Calculated properties

Q: What does vdW-DF-C09 give for Ti5S4Se6 [Cm] (Cm order with 50% unlike pairs) (remark: doubtful: it includes the strain energy of another functional's geometry)?
A: The E − E(C2/m order, 53% unlike pairs) is 1.670 meV/atom.